Calculated properties

ωB97M-V//r²SCAN+rVV10 predicts that the reaction O-H* + SiH3Cl → O-SiH2Cl* + H2 on amorphous SiO2 with 4.1×10¹⁴ OH/cm² (1.45 nm² of surface per supercell) (remark: not checked against measurements; one patch of a glass that a learned potential made; the slab has a lower form) has a reaction energy to the adsorbed products, relative to the separated reactants of -0.99 eV, an E(separated products) − E(separated reactants) of -0.94 eV, an overall reaction energy, separated reactants to separated products (annealed surface) of -1.12 eV and an energy required to desorb the gaseous product of 0.06 eV.

HSE06 on r²SCAN geometries gives a Ga atom (neighbours O at 1.82, 1.84, 1.85 and 1.99 Å; nearest metal Zn at 3.13 Å; 2.27 Å from the defect) at an O vacancy (charge +2; the missing O was bonded to 1 Ga and 2 Zn; nearest metals Zn at 2.2 Å, Ga at 2.3 Å, Zn at 2.5 Å, Zn at 3.1 Å and Ga at 3.7 Å) in amorphous InGaZnO4 of low density (5.53 g/cm³) (remark: such values missed their lab check; a learned potential made the glass) a ⁷¹Ga quadrupolar coupling constant C_Q of 30.6 MHz and a quadrupole asymmetry parameter η of 0.49.